Calculated properties

[r2SCAN+U+rVV10] Al2TiBr8 in Pnnm: shear modulus = 6.2 GPa, Young's modulus = 15.7 GPa, Poisson ratio = 0.27, density = 3.66 g/cm³, hydrostatic bulk modulus = 9.9 GPa, universal anisotropy index = 2.8
[DFT-r2SCAN] La2CuPtO6 in P21/m: shear modulus = 62.6 GPa, Young's modulus = 166 GPa, Poisson ratio = 0.33, density = 8.36 g/cm³, hydrostatic bulk modulus = 157 GPa, universal anisotropy index = 0.68